Calculated properties

Within r2SCAN+rVV10, the band of the bend of OH bonded to Ti (mixed with the torsion of OH bonded to Ti; the 3rd highest in wavenumber of 4 such; 2 modes per cell) on hydroxylated TiO2 (anatase) (001), terminal OH density 4.7/nm² (lateral cell size 1.3 nm²) (remark: not checked against measurements; the real surface's full reconstruction is left out) is found to have an infrared intensity (per cell, field normal to the surface) of 1.7 km/mol.

adsorbed Al(CH3)3 on NiAl(110) (mixed Al/Ni termination, CH3 precoverage 7.5 nm⁻²) (simulation cell of 0.94 nm² in the surface plane) was studied in r2SCAN+rVV10//rev-vdW-DF2 (remark: the same calculation in rev-vdW-DF2 missed its lab check on clean surfaces; the layer has a lower arrangement that the search missed; it binds differently on the clean surface), where its change in adsorption energy from the clean surface (positive if weaker) equals 0.42 eV.

the reaction CHCCCHCHO* → CHCCCHCO* + H* on Rh(100) was studied in harmonic transition-state theory on r2SCAN+rVV10//rev-vdW-DF2 (remark: the same calculation in rev-vdW-DF2 missed its lab check on barriers), where its log10 of the forward rate constant in s⁻¹ (200 °C) equals 10.7, its log10 of the forward rate constant in s⁻¹ (300 °C) equals 11.1, its log10 of the forward rate constant in s⁻¹ (400 °C) equals 11.4 and its log10 of the backward rate constant in s⁻¹ (300 °C, per site at unit coverages) equals 5.1.

Within PBEsol ΔSCF on r2SCAN+rVV10 geometries, a surface F atom (bonded to Si, and to Hf of the adsorbate; level with the adsorbate-free surface's top heavy atom) beside intact adsorbed Hf(OMe)4 on (0001) face of beta-Si3N4 with surface densities of 6.0 nm⁻² F and 6.0 nm⁻² NH (surface concentration Γ = 0.67 nm⁻²) (remark: its lab check passed, but had no case like this; at best metastable, as a reacted form is lower) is found to have a core-level F 1s binding energy (from the vacuum level of the adsorbate-free surface, calibrated to one measured line) of 692.21 eV.

AlAs (F-43m) with 6.25% of the As atoms replaced by Te (1.4×10²¹ cm⁻³) (regularly spaced neutral dopants, constrained to the pristine r2SCAN cell, no SO coupling) was studied in LAK on r2SCAN geometries (remark: not checked against measurements), where its Fermi level above the conduction band edge (undoped host with as many electrons in rigid bands) equals 0.445 eV and its density of states at the Fermi level (undoped host with as many electrons in rigid bands) equals 5.6e+21 per eV per cm³.

Within HSE06 on r2SCAN+rVV10 geometries, lanthanum and hydrogen co-doped monoclinic HfO2 (P21/c) with cation-site and anion-site dopant fractions of 6.25% and 3.12% respectively (fully relaxed, single Hf30La2O62H2 SQS) (remark: not checked against measurements) is found to have a highest filled level relative to the polar Pca21 phase's (aligned at the anions) of -0.02 eV and a lowest empty level relative to the polar Pca21 phase's (aligned at the anions) of -0.04 eV.

solid Cr(C2HF2N)(CO)5 (C2HF2N has SMILES [C-]#[N+]C(F)F) (molecular crystal, SG P-1, 2 f.u./primitive cell) was studied in r2SCAN+rVV10//rev-vdW-DF2 (remark: the same calculation in rev-vdW-DF2 missed its lab check on differences between like compounds), where its static sublimation energy (no vibrations) equals 104.7 kJ/mol and its sublimation enthalpy at 298 K equals 98.8 kJ/mol.

Mg/Mo co-substituted AlN in the layered hexagonal phase, kept flat, with cation-site fractions of 6.25% and 2.08%, respectively (fully relaxed, single Al44Mg3MoN48 SQS) was studied in PBEsol (remark: not checked against measurements), where its lattice constant a equals 3.320 Å and its lattice constant c equals 4.167 Å.